When the reaction MoO2Br2 → MoO2Br* + Br* at a full inhibitor layer of (dimethylamino)trimethylsilane (bound by SiMe3(NMe2) → SiC5H14N* + ½ H2; 2.0 per nm²), less one molecule per cell, on clean molybdenum (110) surface (1.54 nm² cell, gas at 10 Pa) is calculated with transition-state theory on r²SCAN+rVV10 (remark: not checked against measurements; an upper limit; other bonds change too; with estimated vibrations), the log10 of net reaction events per site per second at 250 °C, disregarding competing reactions is 4.1, the log10 of net reaction events per site per second at 400 °C, disregarding competing reactions is 4.1 and the log10 of net reaction events per site per second at 550 °C, disregarding competing reactions is 4.0.
We ran transition-state theory on rev-vdW-DF2//r²SCAN+rVV10 on the reaction O-H* + Hf(NO3)4 → O-Hf(NO3)3* + HNO3 at a full inhibitor layer of acetic acid (bound by AcOH + OH* → C2H3O2* + H2O; 3.4 per nm²) on non-crystalline SiO2 with 4.1 surface OH groups per square nanometer (1.45 nm² cell, gas at 10 Pa) (remark: not checked against measurements; one patch of a glass that a learned potential made; the slab has a lower form; with estimated vibrations) and found that its log10 of net reaction events per site per second at 150 °C, disregarding competing reactions is -8.9, its log10 of net reaction events per site per second at 250 °C, disregarding competing reactions is -7.9 and its log10 of net reaction events per site per second at 350 °C, disregarding competing reactions is -7.2.
When the reaction N-H* + APTES → N-Si(OEt)2(C3H8N)* + EtOH (APTES = (3-aminopropyl)triethoxysilane) on amorphous Si3N4 surface with 4.3 NH2 nm⁻² and 4.3 NH nm⁻² (1.16 nm² cell, gas at 10 Pa) is calculated with transition-state theory on HSE06-D3(BJ)//r²SCAN+rVV10 (remark: r2SCAN+rVV10 missed its lab check on sticking probabilities; a higher saddle may lie on the way; crowded by its periodic images; its edge-sharing tetrahedra may be unusually reactive; one patch of a glass that a learned potential made; the slab has a lower form; with estimated vibrations), the log10 of net reaction events per site per second at 150 °C, disregarding competing reactions is -4.8, the log10 of net reaction events per site per second at 250 °C, disregarding competing reactions is -4.6, the log10 of net reaction events per site per second at 350 °C, disregarding competing reactions is -4.6 and the log10 of net reaction events per site per second at 450 °C, disregarding competing reactions is -4.6.
When the reaction Mo(CO)6 → Mo(CO)5* + CO at a full inhibitor layer of methanesulfonic acid (bound by MeSO3H + OH* → CH3SO3* + H2O; 3.6 per nm²) on non-crystalline Al2O3 with 7.2 surface OH groups per square nanometer (1.11 nm² cell, gas at 10 Pa) is calculated with transition-state theory on ωB97M-V//r²SCAN+rVV10 (remark: not checked against measurements; an unconfirmed saddle; one patch of a glass that a learned potential made; the slab has a lower form; with estimated vibrations), the log10 of net reaction events per site per second at 150 °C, disregarding competing reactions is -26.5, the log10 of net reaction events per site per second at 250 °C, disregarding competing reactions is -21.2 and the log10 of net reaction events per site per second at 350 °C, disregarding competing reactions is -17.6.
We ran transition-state theory on optB88-vdW//r²SCAN+rVV10 on the reaction Ru(tmm)(CO)3 → C7H5O3Ru* + H* (by C-H scission; Ru(tmm)(CO)3 = tricarbonyl(trimethylenemethane)ruthenium) at a full inhibitor layer of ethanethiol (bound by EtSH → C2H5S* + ½ H2; 6.3 per nm²), less one molecule per cell, on bare Ru(0001) (1.57 nm² cell, gas at 10 Pa) (remark: not checked against measurements; an unconfirmed saddle; assumes that the H is carried off; the inhibitors move aside, over an unknown barrier; with estimated vibrations) and found that its log10 of net reaction events per site per second at 150 °C, disregarding competing reactions is -20.1, its log10 of net reaction events per site per second at 250 °C, disregarding competing reactions is -16.5 and its log10 of net reaction events per site per second at 350 °C, disregarding competing reactions is -14.0.
When the reaction C6H6N* + H* → aniline at a full inhibitor layer of aniline (bound by aniline + OH* → C6H6N* + H2O; 4.2 per nm²) on non-crystalline HfO2 with 6.7 surface OH groups per square nanometer (1.19 nm² cell) is calculated with transition-state theory on r²SCAN+rVV10 (remark: this method missed its lab check on layers' densities and losses; a higher saddle may lie on the way; an unconfirmed saddle; one patch of a glass that a learned potential made; other bonds change too; the loss may only thin the layer; with estimated vibrations), the log10 of net reaction events per site per second at 150 °C, disregarding competing reactions is 1.7, the log10 of net reaction events per site per second at 250 °C, disregarding competing reactions is 4.8, the log10 of net reaction events per site per second at 350 °C, disregarding competing reactions is 6.9 and the log10 of net reaction events per site per second at 450 °C, disregarding competing reactions is 8.2.
We ran transition-state theory on r²SCAN+rVV10 on the reaction HfCl4 → HfCl3* + Cl* at a full inhibitor layer of 2,2,6,6-tetramethyl-3,5-heptanedione (enol) (bound by Hthd → C11H19O2* + ½ H2; 1.3 per nm²) on clean copper (111) surface (1.48 nm² cell, gas at 10 Pa) (remark: not checked against measurements; an unconfirmed saddle; includes a rearrangement of the surface; the inhibitors move aside, over an unknown barrier; with estimated vibrations) and found that its log10 of net reaction events per site per second at 150 °C, disregarding competing reactions is 4.2, its log10 of net reaction events per site per second at 250 °C, disregarding competing reactions is 4.1 and its log10 of net reaction events per site per second at 350 °C, disregarding competing reactions is 4.1.
We ran transition-state theory on r²SCAN+rVV10 on the reaction [C5H14NSi]* + Hf(OtBu)4 → OtBu* + [C5H14NSi]Hf(OtBu)3* (Hf(OtBu)4 = tetrakis(tert-butoxo)hafnium) at a full inhibitor layer of (dimethylamino)trimethylsilane (bound by SiMe3(NMe2) → SiC5H14N* + ½ H2; 2.0 per nm²) on clean tungsten (110) surface (1.48 nm² cell, gas at 10 Pa) (remark: not checked against measurements; from a constrained structure, not a true saddle; the final products' energy is unknown; with estimated vibrations) and found that its log10 of net reaction events per site per second at 150 °C, disregarding competing reactions is -32.6, its log10 of net reaction events per site per second at 250 °C, disregarding competing reactions is -27.8 and its log10 of net reaction events per site per second at 350 °C, disregarding competing reactions is -24.5.